Calculations on P substituting for N (site 1 of 3) in a sheet of CuB2C8N8 (1 in 8) with DFT-LDA yield a M_tot per cell of 1 μB and a highest spin magnetic moment among all atomic sites of 0.646 μB.
Calculations on As_S in monoclinic Ag2Al2STe3 (space group C2) (1 of 4 replaced) with DFT (PBEsol) (remark: doubtful: the moment doesn't fit the electron count, so bands are partly filled on this k-mesh) yield a M_tot per cell of 0.511 μB and a highest spin magnetic moment among all atomic sites of 0.094 μB.
Calculations on La_Ba (14-fold site) in orthorhombic Ba5P4 (space group Cmce) (1 of 20 replaced) with DFT (r2SCAN) yield a M_tot per cell of 1 μB and a highest spin magnetic moment among all atomic sites of 0.252 μB.
With r2SCAN+D3(BJ)-ATM, we obtain for vanadium on the germanium site in thortveitite-type scandium pyrogermanate (V doping level: 25%) a M_tot per cell of 1 μB and a highest spin magnetic moment among all atomic sites of 0.791 μB.